First-principles data

Crystal & System & Method & Remark & Result \\
\hline
clean Ru(0001) surface & S atom (bonded to H and C, and to 2 Ru of the surface) of intact adsorbed PhSH, coverage = 0.99/nm2 & RPBE ΔSCF on r²SCAN+rVV10 geometries & not checked against measurements; at best metastable, as a reacted form is lower & core-level S 2p3/2 binding-energy shift (relative to S bonded to H and C in gaseous PhSH, after adding the adsorbate-free surface's work function) -0.36 eV \\
(2×2) phase of fcc-site O on Ir(111) at 1/4 ML coverage & S atom (bonded to 2 H, and to Ir of the surface) of intact adsorbed H2S, coverage = 0.98/nm2 & PBEsol ΔSCF on r²SCAN+rVV10 geometries & not checked against measurements & ΔE_B(S 2p3/2) relative to S bound to 2 H in H2S(g), with the adsorbate-free work function φ added to the Fermi-referenced E_B -0.69 eV \\
clean Mo(110) surface & S atom (in C4H9S; bonded to C, and to 3 Mo of the surface) of reacted BuSH (split into C4H9S (on Mo) and H (on Mo)), coverage = 0.89/nm2 & RPBE ΔSCF on r²SCAN+rVV10 geometries & not checked against measurements; other products may be lower & core-level S 2p3/2 binding-energy shift (relative to S bonded to H and C in gaseous BuSH, after adding the adsorbate-free surface's work function) -1.82 eV \\
pristine p(2×2)-reconstructed Si(100) with buckled dimers & S atom (bonded to 2 Si of the surface) of adsorbed atomic S, coverage = 0.85/nm2 & PBEsol ΔSCF on r²SCAN+rVV10 geometries & not checked against measurements & ΔBE(S 2p3/2) vs. gas-phase H2S (reference S bonded to 2 H) -3.58 eV \\
monoclinic HfO2(-111) hydroxylated to 2.3 bridged and 2.3 terminal OH groups/nm² & S atom (in ClOS; bonded to O and Cl, and to O of the surface) of reacted SOCl2 (split into ClOS (on Hf and O) and Cl (on Hf)), coverage = 0.76/nm2 & r²SCAN ΔSCF on r²SCAN+rVV10 geometries & not checked against measurements; other products may be lower; less sure, as electrons probably drifted into a level that the hole pulls down & S 2p3/2 binding energy shift vs. gaseous SOCl2 (reference S bonded to O and 2 Cl) -1.82 eV; final-state (screening) part of the S 2p3/2 shift (relative to S bonded to O and 2 Cl in gaseous SOCl2) -1.75 eV \\
a-SiO2 with CH3 bonded to surface Si at 4.1 groups/nm² & S atom (in a molecule with no bond to the surface; bonded to H and C) of intact adsorbed PhSH, coverage = 0.69/nm2 & r²SCAN ΔSCF on r²SCAN+rVV10 geometries & not checked against measurements; one small patch, and a learned potential made the glass & core-level S 2p3/2 binding-energy shift (relative to S bonded to H and C in gaseous PhSH) -1.09 eV; initial-state part of the S 2p3/2 shift (relative to S bonded to H and C in gaseous PhSH) -0.28 eV; final-state (screening) part of the S 2p3/2 shift (relative to S bonded to H and C in gaseous PhSH) -0.81 eV \\
bare, unpassivated (110) RuAl & S atom (bonded to 2 H, and to 2 Ru of the surface) of intact adsorbed H2S, coverage = 1.00/nm2 & r²SCAN ΔSCF on r²SCAN+rVV10 geometries & not checked against measurements; at best metastable, as a reacted form is lower & ΔE_B(S 2p3/2) relative to S bound to 2 H in H2S(g), with the adsorbate-free work function φ added to the Fermi-referenced E_B -1.16 eV; S 2p3/2 binding-energy shift excluding final-state relaxation, with the pre-adsorption surface work function added (reference: S bonded to 2 H in gas-phase H2S) 2.73 eV; S 2p3/2 binding-energy shift due to final-state effects, relative to sulfur bonded to 2 hydrogen atoms in gaseous H2S, after adding the work function of the surface without adsorbates -3.89 eV \\
bare Co(0001) & S atom (bonded to H and C, and to 2 Co of the surface) of intact adsorbed MeSH, coverage 1.19 per nm² & PBEsol ΔSCF on r²SCAN+rVV10 geometries & not checked against measurements; at best metastable, as a reacted form is lower & core-level S 2p3/2 binding-energy shift (relative to S bonded to H and C in gaseous MeSH, after adding the adsorbate-free surface's work function) -0.49 eV \\